According to PET-OMat-S (machine-learned potential), dhcp Au has a lowest ω_opt(Γ) (< 0 if imaginary) of 20.68 cm^-1.

According to PBE, BaLaCu2O6 (barium lanthanum copper oxide) in No. 123 has a lowest ω_opt(Γ) (< 0 if imaginary) of 81.60 cm^-1.

At the PBE level, VTa in Cmmm shows a lowest ω_opt(Γ) (< 0 if imaginary) of 123.7 cm^-1.

According to PET-OMat-S+D3(BJ) (machine-learned potential), ordered W0.5Mo0.5Se1.25Te0.75 in No. 156 has a lowest ω_opt(Γ) (< 0 if imaginary) of 14.79 cm^-1.